Simulation summary

According to ωB97M-V/SMD//B3LYP-D4 with no outer waters, aqueous [Pd(C2H4NO2)2] (square planar, singlet, ligand bound by 2 amine N and 2 carboxyl O; ligand, in any protonation state: glycinate) has a HOMO energy of -9.787 eV, a LUMO level (possibly a diffuse orbital) of 0.402 eV, an implicit solvation energy of -151.7 kJ/mol and a total dipole μ_tot of 0.00 D.
At the ωB97M-V/SMD//B3LYP-D4 with no outer waters level, aqueous [Ti(C2H5O7P2)(OH)(H2O)3]⁻ (octahedral, doublet, ligand bound by 2 phosphoryl O, protonated at alcohol O and phosphoryl O; ligand, in any protonation state: 1-hydroxyethane-1,1-diphosphonate) shows a HOMO energy of -7.879 eV, a LUMO level (possibly a diffuse orbital) of 0.567 eV, an implicit solvation energy of -419.9 kJ/mol and a molecular dipole moment referenced to the center of mass of 16.61 D.
According to ωB97M-V/SMD//B3LYP-D4 with no outer waters, [Sb(C2H4NO2)(OH)5]⁻(aq) (octahedral, singlet, ligand bound by 1 amine N; ligand, in any protonation state: glycinate) has a HOMO energy of -9.893 eV, a LUMO level (possibly a diffuse orbital) of 0.374 eV, an implicit solvation energy of -352.4 kJ/mol and a molecular dipole moment referenced to the center of mass of 16.45 D.
According to ωB97M-V/SMD//B3LYP-D4 with no outer waters, [Ag(CH2N5)(OH)]⁻(aq) (linear, singlet, ligand bound by 1 ring N; ligand, in any protonation state: 5-aminotetrazolate) has a HOMO energy of -8.619 eV, a LUMO level (possibly a diffuse orbital) of 0.904 eV, an implicit solvation energy of -265.8 kJ/mol and a molecular dipole moment referenced to the center of mass of 6.75 D.
At the ωB97M-V/SMD//B3LYP-D4 with no outer waters level, aqueous [WO(C2O4)3]²⁻ (pentagonal bipyramidal, singlet, ligand bound by 6 carboxyl O; ligand, in any protonation state: oxalate) shows a HOMO energy of -10.289 eV, a LUMO level (possibly a diffuse orbital) of -0.609 eV, an implicit solvation energy of -613.3 kJ/mol and a molecular dipole moment referenced to the center of mass of 6.16 D.
At the ωB97M-V/SMD//B3LYP-D4 with no outer waters level, [SnCl2(H2O)] (solvent: water) (TPY-3 geometry, singlet spin state) shows a HOMO energy of -9.339 eV, a LUMO level (possibly a diffuse orbital) of 0.443 eV, an implicit solvation energy of -84.5 kJ/mol and a total dipole μ_tot of 8.34 D.
At the ωB97M-V/SMD//B3LYP-D4 with no outer waters level, the [Ce(H3SiO4)2(H2O)6]⁺ cation in water (square antiprismatic, doublet, ligand bound by 2 O, protonated at O ×6; ligand, in any protonation state: silicate) shows a HOMO energy of -8.434 eV, a LUMO level (possibly a diffuse orbital) of 0.277 eV, an implicit solvation energy of -426.1 kJ/mol and a molecular dipole moment referenced to the center of mass of 14.60 D.